First-principles data

F on O's site next to a vacancy of O in α-quartz SiO2 (P3221) (net spin 0 μB at charge +1 and 1 μB at charge 0) was studied in HSE06 (remark: such energies were too low in their lab check), where its vertical transition energy for radiative electron capture, initial charge state +1 equals 0.39 eV, its E_abs for electron photoemission to the conduction band from q = 0 (vertical) equals 4.91 eV, its vertical emission energy for radiative hole capture at charge state 0 equals 2.91 eV and its vertical absorption energy for exciting a valence band electron to the defect at charge +1 equals 7.43 eV.

Within r²SCAN on r²SCAN+rVV10 geometries, a slab model of the orthorhombic Pca21 ZrO2 (001) surface (free-standing, 6 cation layers) (polar axis c, 1×2 cell, with 2 × (OH⁻ added on the positive face and H⁺ added on the negative face), doped with 2 In for Zr and 1 O vacancy per 53 Å² cell, dopants in the outermost cation layer at the polarization's negative face) (remark: not checked against measurements) is found to have an incorporation energy per In dopant from C-type In2O3, with monoclinic ZrO2 as by-product of -0.100 eV per In.

Within HSE06 on r²SCAN geometries, an O atom (bonded to 2 In, 1 Ga and 1 Zn at 1.85 to 2.58 Å) in amorphous phase of In-Ga-Zn-O with 2:1:2 cation stoichiometry (defect-free, quenched sample 6) (remark: such values missed their lab check; a learned potential made the glass) is found to have a NQCC C_Q for ¹⁷O of 3.79 MHz.

Within transition-state theory on r²SCAN+rVV10, the In monomer at an A step (square microfacet) on Zn(0001) (remark: this method missed its lab check on barriers; the prefactor is assumed, and may be tenfold off) is found to have an exchange-mediated step-descent rate per path, 25 °C of 1.3e+09 s⁻¹, an exchange-mediated step-descent rate per path, 100 °C of 5.3e+09 s⁻¹, an exchange-mediated step-descent rate per path, 250 °C of 2.5e+10 s⁻¹ and an exchange-mediated step-descent rate per path, 400 °C of 6e+10 s⁻¹.

Within r²SCAN, an H on metal at an O vacancy holding one H (charge -1; with two electrons trapped on metals) in amorphous phase of In-Ga-Zn-O with 1:4:1 cation stoichiometry (remark: such values missed their lab check, which had only other elements; a learned potential made the glass; some sites may ionize in a larger cell; some sites include a lasting rearrangement of the glass; most sites are probably less stable than at charge +1) is found to have an absolute ²H quadrupole coupling constant C_Q, averaged over 26 sites of 0.071 MHz, a min. absolute ²H QCC (C_Q, 26 sites) of 0.036 MHz, a ²H nuclear quadrupole coupling constant C_Q (absolute value, maximum over 26 sites) of 0.106 MHz, a ²H NQCC (C_Q) magnitude scatter (1σ, N = 26 sites) of 0.018 MHz, an average of abs(C_Q) for hydrogen-2 over the 8 sites where it is bound to 1 Ga of 0.078 MHz and an average of abs(C_Q) for hydrogen-2 over the 7 sites where it is bound to 2 Ga of 0.075 MHz.

Cr at the Mo/TiN coincidence phase boundary, (110) plane of Mo against the Ti-terminated (111) plane of TiN (one solute atom per 0.98 nm², matched at 14:13 surface cells, rotated by 0.8°, TiN strained by 0.2% and -2.7%) was studied in PBEsol (remark: not checked against measurements; an idealized interface, with no sites tried inside the TiN), where its E_seg at the most favorable segregation site, relative to a substitutional site in bulk Mo (negative if bound) equals 0.03 eV.

F on O's site next to a vacancy of O in hexagonal La2O3 (P-3m1) (charge -3, spin 1, on the O site with 6 La at a mean 2.73 Å and the O site with 4 La at a mean 2.39 Å, about C1 symmetry, nucleus: La with 6 O at 2.31 to 2.72 Å and 1 F at 2.95 Å, 3.83 Å from the atom with the most spin) was studied in DD-PBE0 on HSE06 geometries (remark: the ground state is unsure), where its atomic spin population (Voronoi partitioning) equals 0.157 electrons.

Within HSE06, the Mg_Ti–F_O complex in rutile titanium dioxide (P42/mnm, #136) (charge 0, spin 1/2, about C1 symmetry, nucleus: F with 1 Mg at 2.01 Å and 2 Ti at 2.09 to 2.11 Å, part of the defect, 2.6 Å from the atom with the most spin) (remark: this charge is never the stable one; in a test radical the isotropic part was over 25% off the all-electron value) is found to have a Fermi contact hyperfine constant for ¹⁹F of -9.66 MHz and a ¹⁹F dipolar hyperfine coupling T (A∥ = A_iso + 2T) of -1.75 MHz.

the reaction Ir(C2H4)2(acac)* → Ir(C2H4)(acac)* + C2H4* on Ir(111) precovered with 15.5 Zn per nm² (1.61 nm² cell, acac: acetylacetonate) was studied in rev-vdW-DF2 (remark: this method missed its lab check on clean surfaces' barriers), where its reaction barrier measured from the adsorbed reactant equals 0.87 eV and its saddle-point energy with respect to the gaseous reactant equals 0.04 eV.

Within r²SCAN on r²SCAN+rVV10 geometries, an F atom (bonded to Si; accepting an H bond from N) of intact adsorbed SiF4 on aminated (001) surface of monoclinic HfO2 with 3.8 bridging NH2 and 3.8 bridging OH groups per nm² (coverage 0.95 per nm²) (remark: the surface is metastable, as it has a lower form) is found to have a ground-state partial charge on F from Bader analysis of -0.84 e, a q_Bader(F) with the core hole (hole charge included) of -0.01 e and a core-hole-induced increase in the adsorbate's Bader electron count (overestimates CT) of 0.13.

Within r²SCAN on HSE06 geometries, the Se_Si–In_Si complex in diamond cubic silicon (Fd-3m, #227) (charge 0, spin 1/2, about C3v symmetry, nucleus: Si with 4 Si at 2.36 Å, 4.49 Å from the atom with the most spin, mean of 3 alike) (remark: probably depends on the cell's size) is found to have an atomic spin population (Voronoi partitioning) of 0.001 electrons.

gaseous W(CO)4(thf) (name: tetracarbonyl(tetrahydrofuran)tungsten) was studied in ωB97M-V without VV10//ωB97X-D3(BJ), where its μ_tot equals 10.42 D.